Calculated properties

Calculations on the FeRu (0 0 1) surface in #227 (thickness t = 5.5 Å) with PET-OMat-S (machine-learned potential) (remark: not the ground state) yield a surface energy of 2.6 J/m2.

With RPBE, we obtain for the PbTe (1 1 0) surface in #225 (thickness t = 18.1 Å) (remark: doubtful: it includes the strain energy of another functional's geometry) a surface energy of 0.2 J/m2.

With r2SCAN, we obtain for the Fe3CoPdNi (0 1 0) surface in #8 (thickness t = 5.4 Å) (remark: doubtful: it includes the strain energy of another functional's geometry) a surface energy of 2.2 J/m2.

Calculations on the (11-20) surface of GaAlN2 in P3m1 (7.9 Å film) with PET-OMAD-S+D3(BJ) (machine-learned potential) yield a surface energy of 2.5 J/m2.